First-principles data

YCrO3 (Pnma), at 300 K by r²SCAN+U => ω at 50% κph accumulation (100 nm grains) 97 1/cm, ω at 90% κph accumulation (100 nm grains) 294 1/cm